Computed values

At the r²SCAN level, TlNiCrS3 (space group P21/m) shows a theoretical band gap with spin-orbit coupling of 0.00 eV.